DFT results

Task: estimate the ωB97M-V//r2SCAN+rVV10 result for ZnEt2 adsorbed on hydroxylated tetragonal SrTiO3(001), SrO-ended, with 3.3 OH that bridge two Sr and 3.3 lattice OH per nm² (0.83 intact molecules per nm²) (remark: not checked against measurements; the real surface's reconstruction is left out; the surface is metastable, as it has a lower form; a bond of the surface opens).
Answer: adsorption energy (negative if bound) -1.81 eV